First-principles data

Within hybrid DFT (HSE06), MgCo2B2 (space group I4/mmm, tetragonal) is found to have a C33 of 281.7 GPa, a C44 of 108.6 GPa, a Poisson's ratio (Hill) of 0.239, an isotropic aggregate VP of 7.711 km/s, an isotropic aggregate VS of 4.517 km/s and a Debye temperature ΘD from the average sound velocity of 703.4 K.

Within SevenNet-l3i5 (machine-learned potential), Zr3CrAl3Si2 (space group P-62m, hexagonal) is found to have a C44 of 72.74 GPa, a Poisson's ratio (Hill) of 0.323, an isotropic aggregate VP of 6.202 km/s, an isotropic aggregate VS of 3.171 km/s and a Debye temperature ΘD from the average sound velocity of 411.6 K.

Within DFT (PBEsol), Mo3CrAl2C2 (space group P3m1) (+6.75% shear strain between [1-100] and [11-20]) (remark: doubtful: two programs disagree under PBEsol) is found to have a power reflection coefficient at 589 nm of 43.47 % and an Im(ñ) at 589 nm of 2.225.

Pb2STe (space group I-42d, tetragonal) was studied in DFT (r2SCAN), where its ρ_calc equals 5.746 g/cm³, its average nearest-neighbor distance equals 2.930 Å, its unit-cell parameter a equals 6.908 Å, its lattice constant c equals 13.91 Å and its mean distance d_avg of the 4 nearest atoms from the Pb site equals 3.005 Å.

NbTaV2C4 (space group C2/m, monoclinic) was studied in DFT (PBEsol), where its volume equals 9.9 Å^3/atom.

Within MS1, CGe8Si3 (space group P3m1, trigonal) is found to have a mean density of states in a window of roughly ±0.4 eV centred on EF of 0.066 states/eV per atom.

Within PBEsol+SOC, MnCrP2 (space group P63/mmc, hexagonal) (at the lattice parameters of MnWP2) is found to have a mean density of states in a window of roughly ±0.2 eV centred on EF of 0.697 states/eV per atom, a largest atomic spin magnetic moment of 1.919 μB and a maximum absolute m_orb over all atomic sites of 0.003 μB.

C4H4TlI3N2 (space group P-1, triclinic) (+1.5% [010] uniaxial strain, lateral dimensions fixed) was studied in r2SCAN+D3(BJ) (remark: doubtful), where its electron effective mass m* equals 2.15 m_0.